We ran HSE06 on C15H11N3O6 in P-1 and found that its calculated direct gap E_g^dir is 3.75 eV and its calculated band gap in the presence of spin-orbit coupling is 3.72 eV.

When Bi4 Er1 Pa1 Sr2 in P2/m, no. 10 is calculated with HSE06 (remark: 4f levels left out), the calculated direct gap E_g^dir is 0.43 eV.

We ran HSE06 on C8H18I4Si2 in P-1 and found that its calculated direct gap E_g^dir is 3.86 eV, its calculated band gap in the presence of spin-orbit coupling is 3.76 eV and its calculated spin-orbit-corrected direct band-gap energy is 3.76 eV.

When Ca1 Mo1 O8 P2 in C2/m, no. 12 is calculated with r2SCAN+U, the calculated direct gap E_g^dir is 1.58 eV.